PBEsol predicts that a chlorine-for-nitrogen substitution (ClN) in cubic Ti3InN (Pm-3m) (with 25% chlorine) has a lattice constant a of 4.231 Å, a mean distance from the doped site to its 6 nearest neighbours of 2.287 Å and a change in volume per atom of 6.015 %.
r2SCAN+D3(BJ) predicts that trigonal NbWS3Se (P3m1) has a lattice constant a of 3.281 Å and a lattice constant c of 24.81 Å.
r²SCAN gives Sn substituting for Al (14-fold site) in CaCu4Al8 (C2/m) (1 in 16) a lattice constant a of 10.28 Å, a lattice constant b of 8.784 Å, a lattice constant c of 5.136 Å, a mean distance from the doped site to its 14 nearest neighbours of 2.962 Å and a change in volume per atom of 2.304 %.
HSE06 predicts that monoclinic ordered CdS0.625Te0.375 (Cm) has a lattice constant a of 28.51 Å, a lattice constant b of 4.339 Å and a lattice constant c of 7.505 Å.
r²SCAN predicts that cubic AgCu4Sn (F-43m) has a lattice constant a of 6.977 Å.
HSE06 gives hexagonal YGaO3 (P6_3cm) a lattice constant a of 6.052 Å, a lattice constant c of 11.60 Å, a density of 5.597 g/cm³, a mean distance to the nearest neighbour of 1.987 Å and a mean distance from Y to its 7 nearest neighbours of 2.304 Å. When YGaO3 (P63cm) is measured, a = 6.065, c = 11.615 Å (hexagonal).
r²SCAN gives an indium-for-magnesium substitution (InMg) in orthorhombic MgAg2TeSe4 (Imma) (substituted fraction x = 1/4) a lattice constant a of 7.934 Å, a lattice constant b of 8.066 Å, a lattice constant c of 11.32 Å, a mean distance from the doped site to its 6 nearest neighbours of 2.790 Å and a change in volume per atom of 1.014 %.
r²SCAN predicts that a mercury-for-cadmium substitution (HgCd) (site 1 of 3) in monoclinic Cd3SbBr3 (Pm) (substituted fraction x = 1/12) has a lattice constant a of 7.401 Å, a lattice constant b of 4.785 Å, a lattice constant c of 7.389 Å, a mean distance from the doped site to its 4 nearest neighbours of 2.983 Å and a change in volume per atom of -1.436 %.
r²SCAN gives a chromium-for-tin substitution (CrSn) in cubic MnCo2Sn (Fm-3m) (substituted fraction x = 1/8) (remark: doubtful) a lattice constant a of 5.928 Å, a mean distance from the doped site to its 8 nearest neighbours of 2.428 Å and a change in volume per atom of -1.150 %.
r²SCAN predicts that a silicon-for-phosphorus substitution (SiP) (site 2 of 2) in triclinic Al3NPAs (P1) (substituted fraction x = 1/8) has a lattice constant a of 3.642 Å, a lattice constant b of 6.038 Å, a lattice constant c of 9.649 Å, a mean distance from the doped site to its 4 nearest neighbours of 2.386 Å and a change in volume per atom of 0.227 %.
r²SCAN predicts that monoclinic Mo4Al4B15C (Cm) has a lattice constant a of 10.19 Å, a lattice constant b of 5.906 Å and a lattice constant c of 8.503 Å.
PBEsol gives Bi substituting for Sn (next to 4 Ge) in SnSiGe2 (P3m1) (12.5% Bi) a lattice constant a of 4.125 Å, a lattice constant c of 13.58 Å, a mean distance from the doped site to its 4 nearest neighbours of 2.720 Å and a change in volume per atom of 0.954 %.
r²SCAN predicts that Mg substituting for Zn (site 2 of 2) in Y4Zn3Al (R-3m) (8.33% Mg) has a lattice constant a of 5.077 Å, a lattice constant c of 24.88 Å, a mean distance from the doped site to its 8 nearest neighbours of 3.205 Å and a change in volume per atom of 1.024 %.
r²SCAN predicts that monoclinic Sr3Mg3Ga8 (C2/m) has a lattice constant a of 14.52 Å, a lattice constant b of 10.02 Å and a lattice constant c of 4.475 Å.
r²SCAN gives NiWP2 (P63/mmc) a lattice constant a of 3.332 Å, a lattice constant c of 11.17 Å, a density of 9.417 g/cm³, a mean distance to the nearest neighbour of 2.339 Å and a shortest distance between two atoms of 2.299 Å.
r²SCAN gives a silver-for-copper substitution (AgCu) in tetragonal MgCu2GeTe4 (I-42m) (substituted fraction x = 1/10) a lattice constant a of 6.191 Å, a lattice constant c of 12.01 Å, a mean distance from the doped site to its 4 nearest neighbours of 2.756 Å and a change in volume per atom of 1.156 %.
r²SCAN gives Ca2AgZn2P3 (P63/mmc) a lattice constant a of 4.162 Å and a lattice constant c of 21.27 Å.
r²SCAN predicts that orthorhombic Ti4GaC2 (Cmcm) has a lattice constant a of 3.151 Å, a lattice constant b of 10.48 Å and a lattice constant c of 11.01 Å.
PBEsol gives orthorhombic Gd3AlO6 (Cmc2_1) a lattice constant a of 8.892 Å, a lattice constant b of 11.14 Å and a lattice constant c of 5.402 Å.
HSE06 predicts that an indium-for-scandium substitution (In_Sc) in zircon-type scandium vanadate (substituted fraction x = 1/8) has a lattice constant a of 6.779 Å, a lattice constant c of 6.122 Å, a mean distance from the doped site to its 8 nearest neighbours of 2.299 Å and a change in volume per atom of 0.520 %.
r²SCAN gives tetragonal Ca2RuIr3Si4 (P-4m2) a lattice constant a of 4.156 Å and a lattice constant c of 9.703 Å.
r²SCAN predicts that a copper-for-gold substitution (CuAu) in monoclinic Mg2Y3Au2AgIn (Cm) (substituted fraction x = 1/6) has a lattice constant a of 7.665 Å, a lattice constant b of 13.14 Å, a lattice constant c of 4.058 Å, a mean distance from the doped site to its 9 nearest neighbours of 2.993 Å and a change in volume per atom of -0.594 %.
r²SCAN gives tetragonal Y3ScAg2 (P4/mmm) a lattice constant a of 3.601 Å, a lattice constant c of 11.84 Å, a density of 5.704 g/cm³, a mean distance to the nearest neighbour of 3.175 Å and a shortest distance between two atoms of 3.124 Å.
r²SCAN gives V substituting for Ti in HfTiN2O (I4mm) (1 in 5) a lattice constant a of 3.876 Å, a lattice constant c of 10.36 Å, a mean distance from the doped site to its nearest neighbour of 1.718 Å and a change in volume per atom of -0.596 %.